Calculated properties

compound & symmetry & theory & result \\
\hline
SrAu$_{2}$In & #166 & r²SCAN & spectral width of the hyperbolic regime 0.00 eV; mean imaginary part of the interband dielectric function from 800 to 2500 nm 17 \\
Mg$_{2}$GaCrN$_{4}$ & #31 & r²SCAN & electric field gradient V$_{zz}$ at Mg -0.87 ×10²¹ V/m²; asymmetry parameter of the electric field gradient at Mg 0.55; magnitude of e²qQ/h at the Mg site 4.18 MHz; highest-frequency Mg NQR line 1.19 MHz; electric field gradient V$_{zz}$ at Ga 1.90 ×10²¹ V/m²; asymmetry parameter of the electric field gradient at Ga 0.05 \\
La$_{2}$ON & #166 & r²SCAN & L* value 47; a* 70; CIELAB b* 16; CIE 1976 a,b chroma 72 \\
KNi$_{2}$In$_{9}$ & #191 & r²SCAN & occupation n_3p per K atom 6.0; occupied K 3p band center relative to the Fermi level -15.60 eV; occupation n_3d per Ni atom 8.9; occupied Ni 3d band center relative to the Fermi level -2.20 eV; occupation n_5s per In atom 1.2; occupied In 5s band center relative to the Fermi level -5.59 eV \\
Sr$_{6}$Pt$_{11}$Sn$_{12}$ & #72 & r²SCAN & density of states at the Fermi energy 0.41 per eV per atom \\
Cd2V2O7 & P-1 & HSE06 & calculated band-gap energy 4.17 eV \\
LiCaNp$_{2}$O$_{8}$ & #12 & r²SCAN & μ_0M_s 0.071 T; P(E$_{F}$) 100 % \\
La$_{21}$Mo$_{8}$C$_{12}$Bi$_{7}$ & #225 & r²SCAN & total DOS at the Fermi energy calculated with SOC 0.61 per eV per atom \\